{"formula": "HF2⁻ attack on a Si(OSiH3)F2-OSiH3 cluster representing SiO2 with Si–O bond rupture in aqueous medium", "case": "with 4 extra explicit water molecules and 1 M etchant, via an associative route", "xc": "B3LYP-D4/C-PCM", "remark": "this method missed its lab check; rough, as its top isn't a saddle", "rise in G at 25 °C evaluated between the same two points as the ωB97M-V barrier [kJ/mol]": 33.4}
{"formula": "hydroxylated bixbyite In2O3(111), OH_br density = 3.4 nm⁻² (br = bridging)", "case": "reaction O-H* + O-Sn(NMe2)3* → (O)2Sn(NMe2)2* + HNMe2 (later ligand exchange; following O-H* + Sn(NMe2)4 → O-Sn(NMe2)3* + HNMe2; the grafted Sn is bonded to one O of the surface), 1.78 nm² slab cell", "xc": "HSE06-D3(BJ)//r2SCAN+rVV10", "remark": "r2SCAN+rVV10 missed its lab check on barriers; a higher saddle may lie on the way; the saddle covers only a later part of the step; the saddle covers only part of the step", "reverse barrier from the adsorbed products [eV]": 0.01}
{"formula": "amorphous Na2Si2O5", "case": "reaction Si-O + HF → Si-F + H-O of one molecule with one Si-O bond, at one 1.61 Å bond picked as typical, with the attacked Si bonded to 4 O, and the leaving O to 2 Si at an angle of 162° to the bond, at the transition state", "xc": "r2SCAN+rVV10", "remark": "a learned potential made the glass; other bonds change too; leaves out any barrier to the bond's final parting; a higher saddle may lie on the way", "imaginary frequency (rest of the glass fixed) [cm⁻¹]": 123, "distance of the departing oxygen atom from the attacked silicon atom [Å]": 1.75, "distance of the molecule's fluorine atom from the attacked silicon atom [Å]": 2.00, "interatomic distance between the reacting molecule's F and the migrating H [Å]": 1.42, "O(leaving)–H(transferred) distance [Å]": 1.04}
{"formula": "oxygen vacancy with an added hydrogen atom near the interface of orthorhombic Hf0.5Zr0.5O2(100) deposited on amorphous SiO2", "case": "a-SiO2 side of interface 1, d = 5.7 Å", "xc": "DFT (r2SCAN)", "remark": "one site in one model; a metastable level in HSE06; the passivant doesn't stay bonded at the defect; its depth differs with its charge; the same calculation in HSE06 missed its lab check", "ε(+2/+1) − E_VBM (orthorhombic Hf0.5Zr0.5O2) [eV]": 0.25}
{"formula": "α-cristobalite SiO2(101) with 4.9 single silanols per nm²", "case": "loss peak (mostly the O-H stretch of weakly hydrogen-bonded OH bonded to Si; the lower in wavenumber of 2 such) in the infrared difference spectrum (after less before, reacting groups only, field normal to the surface, 20 cm-1 line width) of the step Ru(chd)(CO)3 → Ru(chd)(CO)2* + CO (chd = 1,3-cyclohexadiene), 1.6 nm² cell", "xc": "r2SCAN+rVV10", "remark": "such values missed their lab check in r2SCAN+rVV10; the product may have lower forms", "harmonic vibrational wavenumber ν̃ [cm⁻¹]": 3703}
{"formula": "GaSb", "sg": "F-43m", "case": "in shear on (111) along [11-2], other stresses relaxed", "xc": "RPBE", "remark": "not checked against measurements", "shear strain (engineering) at peak stress [%]": 28}
{"formula": "unsupported 5-cation-layer (111) slab cleaved from ferroelectric o-Hf0.5Zr0.5O2 (Pca21)", "case": "polar c axis, alternate Hf and Zr layers, O-rich positive face and O-poor negative face, 1 O²⁻ added and 1 O²⁻ removed respectively per 45 Å² cell", "xc": "r2SCAN+rVV10", "remark": "not checked against measurements", "percentage change from bulk in the separation of cation layers 1 and 2 (labelled from the positively polarised face) [%]": -0.6, "percentage change from bulk in the separation of cation layers 2 and 3 (labelled from the positively polarised face) [%]": -1.8, "percentage change from bulk in the separation of cation layers 3 and 4 (labelled from the positively polarised face) [%]": -1.0, "percentage change from bulk in the separation of cation layers 4 and 5 (labelled from the positively polarised face) [%]": -0.5}
{"formula": "SiH2F(ads) → SiH2(ads) + F(ads) on CoSi2(110) with mixed Co/Si termination", "xc": "r2SCAN+rVV10//rev-vdW-DF2", "remark": "the same calculation in rev-vdW-DF2 missed its lab check", "barrier height from the adsorbed reactant to the transition state [eV]": 0.90}
{"formula": "wurtzite AlN with Mg and Hf substituting for 25% and 25% of all cations, respectively, and occupying entire [0001] cation columns", "case": "variable-cell relaxation to zero stress, Al24Mg12Hf12N48 supercell", "xc": "r2SCAN+rVV10", "remark": "this method missed its lab check", "electromechanical coupling coefficient k_t² [%]": 24.0}
{"formula": "bare AlN(10-10)", "case": "ordered monolayer of the phosphonic acid C10H6F17O3P (R-PO(OH)2 → RPO3H* + H*, R = 1H,1H,2H,2H-perfluorodecyl, H* on a surface anion), 2.16 molecules per nm², 1 per cell", "xc": "rev-vdW-DF2", "remark": "protons moved, so the layer isn't quite the equation's product", "number of gauche dihedrals in the tail chains [per cell]": 0, "number of adsorbate–surface bonds averaged over the molecules [per molecule]": 2, "average O–Al bond length (molecule–surface) [Å]": 1.76}
{"formula": "W2C", "sg": "P-31m", "case": "K migration by the vacancy mechanism, on W's site, paired with a vacancy of W", "xc": "RPBE on r2SCAN geometries", "remark": "not checked against measurements", "vacancy–solute binding energy, positive for attraction [eV]": 1.89}
{"formula": "the reaction IrH(PF3)4* → IrH(PF3)3* + PF3* on Ir(111) precovered with 5.0 O per nm²", "case": "1.61 nm² cell", "xc": "optB88-vdW//rev-vdW-DF2", "remark": "the same calculation in rev-vdW-DF2 missed its lab check on clean surfaces' barriers; the saddle is mainly another motion than the bond's breaking", "barrier height from the adsorbed reactant to the transition state [eV]": 0.89}
{"formula": "unsupported 6-cation-layer HfO2 (110) slab cleaved from the tetragonal P42/nmc phase", "case": "indexed in a 3.6 × 3.6 × 5.2 Å basis, double-sided NH3 adsorption, 2 per side per 26 Å² cell", "xc": "LDA on r2SCAN+rVV10 geometries", "remark": "not checked against measurements; it may have no barrier to the lower form; only metastable", "surface formation energy (mean of both faces, relative to the crystal and free NH3 at 0 K) [J/m²]": 0.5, "formation energy relative to monoclinic P21/c bulk and gas-phase NH3 at 0 K [meV per cation]": 250.6}
{"formula": "zinc-blende ZnS(110), with one H2S for each top Zn, a third of them split into SH and H", "case": "reaction S-H* + Ti(NMe2)4 → S-Ti(NMe2)3* + HNMe2 (first ligand exchange), 1.22 nm² cell", "xc": "HSE06-D3(BJ)//r2SCAN+rVV10", "remark": "not checked against measurements; the reference surface relaxed to a lower form", "adsorption energy of the reactant before it reacts (negative values mean binding) [eV]": -0.77, "energy of the separated products relative to the separated reactants [eV]": -1.27, "E(adsorbed products) − E(separated reactants), before desorption [eV]": -1.96, "desorption energy of the volatile product [eV]": 0.70}
{"formula": "amorphous indium-gallium oxide (1:2 In:Ga)", "case": "Ga atom (neighbours O at 1.82, 1.88, 1.91 and 1.92 Å; nearest metal Ga at 2.99 Å; 2.25 Å from the defect) at an O vacancy (charge +2; the missing O was bonded to 3 Ga; nearest metals Ga at 2.0 Å, Ga at 2.1 Å, Ga at 2.2 Å, In at 3.2 Å and Ga at 3.7 Å)", "xc": "DFT (r2SCAN)", "remark": "such values missed their lab check; a learned potential made the glass; includes a lasting rearrangement of the glass", "quadrupole interaction constant C_Q of the ⁷¹Ga nucleus [MHz]": 33.4, "EFG asymmetry parameter η": 0.55}
{"formula": "a shorted capacitor of tetragonal (P4mm) PbZr0.5Ti0.5O3 (001) between O-ended IrO2(101) electrodes", "case": "11 cation planes thick, ending in (Zr,Ti)O2, ordered alloy, rutile IrO2 strained to fit the film, abrupt single-domain model, at the interface that the polarization points toward", "xc": "r2SCAN+rVV10", "remark": "not checked against measurements; the electrode is strained by up to 5.9%; an electrode reconstructed; the film reconstructed here", "Ti(film)–Ir(electrode) contacts per unit interface area [per nm²]": 7.3, "minimum distance between Ti in the film and Ir in the electrode [Å]": 2.74, "avg. contact length, film Ti to electrode Ir [Å]": 3.23, "Zr(film)–Ir(electrode) contacts per unit interface area [per nm²]": 8.4, "minimum distance between Zr in the film and Ir in the electrode [Å]": 2.94, "avg. contact length, film Zr to electrode Ir [Å]": 3.27}
{"formula": "adsorbed CH3CH(CH3)OH on Rh(111) (cyclopentadienyl precoverage 1.9 nm⁻²)", "case": "simulation cell of 1.57 nm² in the surface plane", "xc": "rev-vdW-DF2", "nearest-neighbour O_ads–Rh_surf distance [Å]": 2.38, "longest C-C bond length in the adsorbate [Å]": 1.52, "d(C–O) in the adsorbate [Å]": 1.46}
{"formula": "one F atom on free-standing graphene with a divacancy", "case": "where it lands", "xc": "r2SCAN+rVV10", "remark": "the spin state depends on the k-mesh", "total spin moment M_s [μB]": 0.00}
{"formula": "one Ta atom on free-standing pristine monolayer 1H-MoS2, at 4% biaxial tension", "case": "where it lands, in a periodic sheet of 81 atoms", "xc": "r2SCAN+rVV10", "highest occupied eigenvalue aligned to the electrostatic vacuum potential on the atom's side [eV]": -5.11, "energy of the lowest unoccupied state referenced to the atom-side vacuum level [eV]": -4.81}
{"formula": "elementary step SiH3N(CH3)2* → SiH2N(CH3)2* + H* on the Si termination of NbSi2(10-12) at 16.3 nm⁻² F precoverage", "case": "simulation cell of 1.53 nm² in the surface plane", "xc": "harmonic transition-state theory on rev-vdW-DF2", "remark": "this method missed its lab check on clean surfaces' barriers; the layer has a lower arrangement that the search missed; the surface itself rearranges; the layer rearranges into a higher form than its reference, and a lower one may exist; may include a further rebuilding of the surface; may be too fast, as any rise to the separated fragments isn't counted", "log10 of the reactive sticking probability at 300 °C, assuming no blocking by the layer": -8.3}
{"formula": "amorphous InGaZnO4 (cooled at 270 K/ps)", "case": "O atom (bonded to 1 In and 2 Ga; 3.37 Å from the defect) at interstitial H (charge +1; as a hydroxyl; nearest metals Zn at 2.3 Å, Zn at 2.6 Å, In at 2.7 Å, Ga at 2.7 Å and Zn at 2.7 Å)", "xc": "HSE06 on r2SCAN geometries", "remark": "such values missed their lab check; a learned potential made the glass", "¹⁷O quadrupole coupling C_Q (eQV_zz/h) [MHz]": 4.11}
{"formula": "amorphous gallium-zinc oxide (1:5 Ga:Zn)", "case": "Zn atom (bonded to 4 O; 3.75 Å from the defect) at interstitial H (charge +1; as a hydroxyl; nearest metals Zn at 2.4 Å, Zn at 2.5 Å, Zn at 2.5 Å, Zn at 2.6 Å and Zn at 2.6 Å)", "xc": "DFT (r2SCAN)", "remark": "not checked against measurements; a learned potential made the glass; without the cell's charged background, about 0.2 eV higher per unit of positive charge; with the core hole its sign may differ", "Zn 1s binding energy shift in the initial-state approximation, relative to the Zn mean in the pristine film [eV]": 0.15, "initial-state zinc 1s core-electron binding energy minus that of the same atom without the defect [eV]": -0.02}
{"formula": "free-standing 2H-MoS2 monolayer with Mg at the S site", "xc": "r2SCAN+rVV10 + SOC", "remark": "such values missed their lab check", "(+2/+1) double donor level above the valence band [eV]": -0.61, "(+2/+1) double donor level below the conduction band [eV]": 2.34, "Fermi-level position of the +2/+1 charge-state transition, with the vacuum level as zero [eV]": -6.73, "(+1/0) donor level above the valence band [eV]": 0.41, "(+1/0) donor level below the conduction band [eV]": 1.31, "Fermi-level position of the +1/0 charge-state transition, with the vacuum level as zero [eV]": -5.71}
{"formula": "hafnon (HfSiO4)", "case": "titanium substitutional on hafnium adjacent to an aluminum substitutional on silicon, charge +1, spin 1, about C1 symmetry, nucleus: Hf with 8 O at 2.05 to 2.29 Å, 2.2 Å from the atom with the most spin", "xc": "PBEsol on HSE06 geometries", "Voronoi spin population of the atom [electrons]": -0.008}